Computed values

Within PBEsol + Landauer transport, (011)-twinned MnP-type NiSi with Ni replaced by Cl at the twin boundary (3.01 solute atoms per nm²) (remark: the same calculation in r2SCAN missed its lab check on pure metals' clean boundaries; may not be converged) is found to have a RA_doped − RA_clean of 0.69 fΩ m², an area-specific resistance of 2.47 fΩ m², an average probability of electron reflection of 58.5 % and an areal Landauer conductance of 0.2369 ×10¹⁵ S/m².
Within r2SCAN + Landauer transport, substitutional S on Ru sites at the Σ3 (112)[1-10] STGB in CsCl-structured RuAl (4.59 solute atoms per nm²) (remark: this method missed its lab check on pure metals' clean boundaries; the solute changed the boundary's structure; may not be converged) is found to have a RA_doped − RA_clean of 1.43 fΩ m², an area-specific resistance of 2.08 fΩ m², an average probability of electron reflection of 74.0 % and an areal Landauer conductance of 0.3551 ×10¹⁵ S/m².
Within PBEsol + Landauer transport, Mg at the Σ3 (111)[1-10] symmetric tilt grain boundary in bcc Mo (substituting for Mo, 1.45 solute atoms per nm²) (remark: the same calculation in r2SCAN missed its lab check on pure metals' clean boundaries; may not be converged) is found to have a RA_doped − RA_clean of 0.026 fΩ m², an area-specific resistance of 0.798 fΩ m², an average probability of electron reflection of 50.0 % and an areal Landauer conductance of 0.6264 ×10¹⁵ S/m².
S at the asymmetric 52.2° grain boundary (3 -4 0)/(2 -11 10) (Σ75) in CsCl-type NiAl (lowest arrangement found, 3.25 solute atoms per nm²) was studied in PBEsol + Landauer transport (remark: the same calculation in r2SCAN missed its lab check on pure metals' clean boundaries; the solute changed the boundary's structure; may not be converged), where its RA_doped − RA_clean equals 0.247 fΩ m², its area-specific resistance equals 0.935 fΩ m², its mean electron reflection probability for incidence from the (3 -4 0) grain equals 49.0 %, its mean electron reflection probability for incidence from the (2 -11 10) grain equals 49.4 % and its areal Landauer conductance equals 0.5256 ×10¹⁵ S/m².
Within r2SCAN + Landauer transport, F solute at the Σ5 (310)[001] STGB in bcc W (interstitial, 6.3 solute atoms per nm²) (remark: this method missed its lab check on pure metals' clean boundaries; the solute changed the boundary's structure; may not be converged) is found to have a RA_doped − RA_clean of 0.62 fΩ m², an area-specific resistance of 1.76 fΩ m², an average probability of electron reflection of 60.4 % and an areal Landauer conductance of 0.3444 ×10¹⁵ S/m².
Within r2SCAN + Landauer transport, Ti at the Σ11 (113)[1-10] symmetric tilt grain boundary in fcc Ir (substituting for Ir, 8.16 solute atoms per nm²) (remark: this method missed its lab check on pure metals' clean boundaries; the solute hardly binds there; the solute's site lies off the boundary plane; may not be converged) is found to have a RA_doped − RA_clean of 0.942 fΩ m², an area-specific resistance of 1.23 fΩ m², an average probability of electron reflection of 71.4 % and an areal Landauer conductance of 0.5821 ×10¹⁵ S/m².
Within PBEsol + Landauer transport, Sc impurity at the hcp Ru (10-12)[1-210] symmetric tilt GB (substituting for Ru, 2.92 solute atoms per nm²) (remark: the same calculation in r2SCAN missed its lab check on pure metals' clean boundaries; may not be converged) is found to have a RA_doped − RA_clean of 0.048 fΩ m², an area-specific resistance of 0.592 fΩ m², an average probability of electron reflection of 50.6 % and an areal Landauer conductance of 0.8550 ×10¹⁵ S/m².
Within r2SCAN + Landauer transport, P at the Σ5 (310)[001] symmetric tilt grain boundary in fcc Rh (interstitial, 4.38 solute atoms per nm²) (remark: this method missed its lab check on pure metals' clean boundaries; the solute changed the boundary's structure; may not be converged) is found to have a RA_doped − RA_clean of 0.021 fΩ m², an area-specific resistance of 0.546 fΩ m², an average probability of electron reflection of 56.3 % and an areal Landauer conductance of 1.032 ×10¹⁵ S/m².
Within r2SCAN + Landauer transport, Ti at the Σ5 (310)[001] symmetric tilt grain boundary in fcc Al (substituting for Al, 3.96 solute atoms per nm²) (remark: this method missed its lab check on pure metals' clean boundaries; the solute hardly binds there; the solute's site lies off the boundary plane; the solute changed the boundary's structure; may not be converged) is found to have a RA_doped − RA_clean of 0.486 fΩ m², an area-specific resistance of 0.831 fΩ m², an average probability of electron reflection of 54.4 % and an areal Landauer conductance of 0.6550 ×10¹⁵ S/m².
S at the Σ19 (331)[1-10] symmetric tilt grain boundary in fcc Cu (interstitial, 3.59 solute atoms per nm²) was studied in PBEsol + Landauer transport (remark: the same calculation in r2SCAN missed its lab check on pure metals' clean boundaries; the solute changed the boundary's structure; may not be converged), where its RA_doped − RA_clean equals 0.172 fΩ m², its area-specific resistance equals 0.424 fΩ m², its average probability of electron reflection equals 32.9 % and its areal Landauer conductance equals 0.7766 ×10¹⁵ S/m².
Within PBEsol + Landauer transport, interstitial F at the Σ9 (221)[1-10] symmetric tilt grain boundary in fluorite CoSi2 (2.36 solute atoms per nm²) (remark: the same calculation in r2SCAN missed its lab check on pure metals' clean boundaries; the solute changed the boundary's structure; may not be converged) is found to have a RA_doped − RA_clean of 0.070 fΩ m², an area-specific resistance of 1.97 fΩ m², an average probability of electron reflection of 61.7 % and an areal Landauer conductance of 0.3137 ×10¹⁵ S/m².
Ti substituting for Si at the (131) twin boundary in C54 TiSi2 (2.74 solute atoms per nm², with a the shortest axis and c the longest) was studied in PBEsol + Landauer transport (remark: the same calculation in r2SCAN missed its lab check on pure metals' clean boundaries; may not be converged), where its RA_doped − RA_clean equals 0.84 fΩ m², its area-specific resistance equals 2.76 fΩ m², its average probability of electron reflection equals 63.2 % and its areal Landauer conductance equals 0.2290 ×10¹⁵ S/m².
interstitial carbon in the Σ5 (310)[001] symmetrical tilt boundary of L1_2-ordered Al$_{3}$Sc (1.89 solute atoms per nm²) was studied in r2SCAN + Landauer transport (remark: this method missed its lab check on pure metals' clean boundaries; may not be converged), where its RA_doped − RA_clean equals 0.52 fΩ m², its area-specific resistance equals 2.31 fΩ m², its average probability of electron reflection equals 57.2 % and its areal Landauer conductance equals 0.2478 ×10¹⁵ S/m².